Simulation summary

dried a-SiO2 with strained, exposed Si sites and 1.4 free OH/nm², reaction Ru(EtCp)2 → RuC14H17* + H* (Ru(EtCp)2 = bis(ethylcyclopentadienyl)ruthenium) at a full inhibitor layer of aniline (bound by aniline → C6H6N* + H*; 1.4 per nm²), less one molecule per cell,, 1.45 nm² cell by HSE06-D3(BJ)//r²SCAN+rVV10 (remark: not checked against measurements; an unconfirmed saddle; one patch of a glass that a learned potential made; the slab has a lower form) -> energy of the transition state with respect to the separated reactants -0.44 eV
Ru(0001), with a quarter layer of O in hcp hollows (2×2), reaction HfCp(NMe2)3 → Hf(C5H5)(NMe2)2* + NMe2* (HfCp(NMe2)3 = (cyclopentadienyl)tris(dimethylamido)hafnium), 1.01 nm² cell by r²SCAN+rVV10 (remark: this method missed its lab check on barriers; crowded by its periodic images) -> energy of the transition state with respect to the separated reactants -2.31 eV
hydroxylated hexagonal La2O3(0001) slab with a surface OH concentration of 10.0 nm⁻², reaction [C6H6N]* + HfCl4 → Cl* + [C6H6N]HfCl3 at a full inhibitor layer of aniline (bound by aniline + OH* → C6H6N* + H2O; 3.3 per nm²), less one molecule per cell,, 1.20 nm² cell by optB88-vdW//r²SCAN+rVV10 (remark: not checked against measurements; from a constrained structure, not a true saddle; the constraint may raise the top; the products lie above the transition state; the slab has a lower form; the surface has many forms, and lower ones may exist) -> energy of the transition state with respect to the separated reactants -1.20 eV
bare TiN(100), reaction MoO2Cl2 → MoO2Cl* + Cl* at a full inhibitor layer of 1,2-ethanedithiol (bound by ethanedithiol → C2H5S2* + ½ H2; 3.4 per nm²), 1.78 nm² cell by r²SCAN+rVV10 (remark: not checked against measurements; from a constrained structure, not a true saddle; the inhibitors move aside, over an unknown barrier; the reference layer relaxed to a lower form) -> energy of the transition state with respect to the separated reactants -1.52 eV, activation energy from the adsorbed state 0.75 eV, TS energy on the inhibited surface relative to that on the uninhibited surface, each at its best site 2.43 eV